* an In vacancy near the interface of Al2O3 on In-terminated InP(001), 9.4 Å into the InP from interface 2, the lower cation-terminated (001) face of InP against Al2O3, at a site bonded to 4 P: r2SCAN (remark: one site in one model; a metastable level in HSE06; the same calculation in HSE06 missed its lab check) thermodynamic charge transition level ε(-2/-3) referenced to the InP valence band maximum 0.77 eV